Computed values

reduced-density amorphous InGaZnO₄ (ρ = 4.75 g cm⁻³), O atom (neighbours Ga at 1.82 Å (which has 4 O), In at 2.05 Å (4 O), Zn at 2.17 Å (4 O); 3.08 Å from the defect) at an O vacancy holding one H (charge +1; as H on metal; the missing O was bonded to 2 In and 1 Ga; nearest metals Ga at 1.7 Å, In at 2.1 Å, Zn at 3.3 Å, In at 3.4 Å and In at 3.6 Å)
functional: LAK on r2SCAN geometries
remark: such values missed their lab check; a learned potential made the glass; includes a lasting rearrangement of the glass
C_Q (e²qQ/h) of ¹⁷O: 4.00 MHz
quadrupolar asymmetry parameter ηQ: 0.57

polar orthorhombic (Pca21) Hf0.25Zr0.75O2 with Sr on 3.12% of the cation sites and compensating vacancies on 1.56% of the O sites, stress-free, one quasi-random Zr24Hf7SrO63 cell, single domain, axis 1 the long one and 3 along the polarization as counted from fluorite
functional: DFT (PBEsol)
remark: not checked against measurements
piezoelectric modulus e33: -1.45 C m⁻²
piezoelectric modulus e31: -1.39 C m⁻²
piezoelectric modulus e32: -1.75 C m⁻²
piezoelectric modulus e15: -0.24 C m⁻²
piezoelectric modulus e24: 0.67 C m⁻²

bare W(110), reaction B2H6 → H* + B2H5* (dissociative adsorption), 1.13 nm² cell
functional: r2SCAN+rVV10
remark: other bonds change too; the saddle covers only a later part of the step
zero point energy correction to the activation barrier from the path's start: -0.03 eV
ΔE_ZPE of the TS with respect to the separated reactants: -0.14 eV

SiBrCl₂* → SiCl₂* + Br* on the Si-terminated TaSi₂(101̄2) surface
functional: harmonic transition-state theory on rev-vdW-DF2
remark: this method missed its lab check on barriers
log10(k1/s⁻¹), forward step, T = 200 °C: 11.0
log10(k1/s⁻¹), forward step, T = 300 °C: 11.3
log10(k1/s⁻¹), forward step, T = 400 °C: 11.5
log10 of the reverse rate constant in s⁻¹ at 300 °C, per site at unit coverages: 8.6

Ta at the Σ5 (310)[001] symmetric tilt grain boundary in fcc Rh, substituting for Rh, 4.38 solute atoms per nm²
functional: r2SCAN + Landauer transport
remark: this method missed its lab check on pure metals' clean boundaries; may not be converged
added area-specific resistance vs. the undoped boundary: 0.154 fΩ m²
area-normalized resistance: 0.679 fΩ m²
average electron reflection coefficient: 61.6 %
conductance per area from the Landauer formula: 0.9078 ×10¹⁵ S/m²

amorphous indium-zinc oxide (1:5 In:Zn), Zn atom (bonded to 5 O; 2.50 Å from the defect) at interstitial H (charge -1; as a hydroxyl; nearest metals Zn at 2.4 Å, Zn at 2.5 Å, Zn at 2.5 Å, Zn at 2.5 Å and Zn at 2.6 Å)
functional: r2SCAN meta-GGA
remark: not checked against measurements; a learned potential made the glass; it may ionize in a larger cell; metals trap two of the electrons, and in HSE06 such forms are almost never as stable as charge +1; without the cell's charged background, about 0.2 eV higher per unit of positive charge; with the core hole its sign may differ
Zn 1s binding energy shift in the initial-state approximation, relative to the Zn mean in the pristine film: 0.35 eV
initial-state Zn 1s core-level shift (CLS) from the same atom's binding energy in the pristine structure: 0.27 eV

gaseous CoHI(CO)2(NO)
functional: r2SCAN-D4//ωB97X-D3(BJ)
remark: spin-contaminated
E(triplet) − E(singlet): 118.4 kJ/mol

gas-phase dissociation GaH(OMe) → GaH + OCH3
functional: CCSD(T)//ωB97X-D3(BJ)
remark: not checked against measurements
bond cleavage energy at 0 K: 2.36 eV

Re_Mo-V_S defect pair in a free-standing 2H-MoS₂ monolayer
functional: rev-vdW-DF2
remark: not checked against measurements
E_bind (neutral defects, energy cost of separating the pair): 0.81 eV

gaseous ZrF4(NCMe), name: (acetonitrile)tetrafluorozirconium
functional: ωB97X-D3(BJ)
vibrational zero-point energy: 1.512 eV

the Σ25 (430)[001] symmetric tilt grain boundary in CsCl-type RhAl
functional: r2SCAN meta-GGA
remark: not checked against measurements
GB energy: 1.488 J m⁻²
Vxs/A: 0.36 Å

SiO₂/Si₀.₇₅Ge₀.₂₅(001) strained to Si, O atom (bonded to 1 H at 0.96 Å and 1 Si at 1.61 Å with an angle of 121°; 5.3 Å into the amorphous SiO2 from the interface) in a stack
functional: r2SCAN ΔSCF on HSE06 geometries
remark: atoms' shifts narrowly missed their lab check; one small model of the interface; the alloy is an ordered stand-in
O 1s chemical shift from the average binding energy in the bulk-like region of the amorphous SiO₂: -0.18 eV

antiparallel bilayer of boron phosphide on MoS2 in AbA Ac stacking, sites labeled bottom to top, uppercase for anions and lowercase for cations, strained to the same lattice parameter
functional: DFT-LDA
remark: not checked against measurements
energy relative to AbA Ba stacking: 23.36 meV per unit cell
interlayer separation measured between the facing planes of atoms: 3.599 Å
electrostatic potential step Δφ across the slab (vacuum above minus below): 160.1 mV

Ag(110)
functional: r2SCAN+rVV10
surface d-band centre of Ag, referenced to the Fermi energy: -4.32 eV

free pair of neutral cesium atoms, lowest electronic state found, unrestricted calculation
functional: scalar-relativistic r2SCAN
spin-squared expectation value ⟨S²⟩ at 3.75 Å: 0.17
spin-squared expectation value ⟨S²⟩ at 4 Å: 0.20

clean Si(100)-p(2×2) with buckled dimers, N atom (in C2H6N; bonded to 2 C, and to Si of the surface) of the adsorbed product of the step SiMe3(NMe2) → SiMe3* + NMe2*, adsorbate coverage of 0.85 per nm²
functional: HSE06 ΔSCF on r2SCAN+rVV10 geometries
remark: not checked against measurements; the product may have lower forms
ΔEB(N 1s) relative to N bound to one Si and 2 C in gaseous (CH3)3SiN(CH3)2: -0.70 eV